Simulation summary

Within rev-vdW-DF2, the band of the bend of OH bonded to Si (mixed with the Si-O stretch of OH bonded to Si; 2 modes per cell) at the reacting site after the step O-H* + O-HfI3* → (O)2HfI2* + HI (earlier: HfI4 binds at O-H and loses I as HI) on amorphous SiO2 with 4.1 OH per nm² (1.5 nm² cell) (remark: not checked against measurements; one small patch, and a learned potential made the glass; the product may have lower forms; less sure, as it couples to atoms that were held) is found to have an integrated IR absorption intensity per cell, polarised along the surface normal of 32 km/mol.